Computed values

According to r²SCAN+rVV10, Al_Hf at the head-to-tail 90° (011) DW in o-Hf0.5Zr0.5O2 (Pca21) (a twin that exchanges b and c, by the operation (a,c,b), cations ordered in planes that alternate along a, charge -1, defect at (0, 0, 0) of the non-polar parent's cell, one defect per 75 Å² of wall) has a shortest bond of Al (at its best place at the wall) of 1.92 Å, a Bader charge of Al (at its best place at the wall) of 2.60 e, a shortest bond of Al (in its preferred domain) of 1.91 Å and a Bader charge of Al (in its preferred domain) of 2.60 e. According to r²SCAN+rVV10, polar orthorhombic Pca2₁ HfO2 with Al on an Hf site paired with a vacant O site at the 180° domain wall on (010) (for a complex in the +1 charge state at (0, 0, 0) and (-0.25, -0.25, -0.25) of the nonpolar parent cell, one per 53 Å² of wall, 3-fold oxygen site, tetragonal distortion unreversed, polar layers in registry) has a shortest bond of Al (at its best place at the wall) of 1.82 Å, a Bader charge of Al (at its best place at the wall) of 2.59 e, a shortest bond of Al (in its preferred domain) of 1.83 Å and a Bader charge of Al (in its preferred domain) of 2.59 e.